DFT results

Q: What does PBEsol give for LiAg2F6 (P321)?
A: The electronic DOS in a window of about ±0.2 eV centered on the Fermi energy is 0.450 states/eV per atom.